Simulation summary

| Compound | Case | Method | Remark | Energy of the parent bulk crystal relative to the bulk monoclinic (P21/c) phase [meV per cation] |
|---|---|---|---|---|
| freestanding HfO2 membrane with (001) faces and 6 cation layers, derived from the polar oIII polymorph (Pca2_1) | polar axis c, with 2 × (O added as a peroxide) on each face per 26 Å² cell, faces named by its polarization as cut | PBEsol on r2SCAN+rVV10 geometries | not checked against measurements | 60.0 |
| unsupported (101) nanosheet comprising 3 cationic layers of t-ZrO2 (P42/nmc) | indexed using lattice constants 3.6 × 3.6 × 5.2 Å, uncoated, variable-cell relaxation in plane, as-cut area basis | one-shot HSE06 on r2SCAN+rVV10 orbitals and geometries | not checked against measurements | 96.6 |